Simulation summary

r²SCAN+rVV10 predicts that a lone Ta ad-atom on Cu(100) (remark: this method missed its lab check on barriers; functionals disagree on its spin) has an E_d (hopping, easiest direction) of 0.738 eV and an exchange diffusion barrier with a surface atom of 0.620 eV.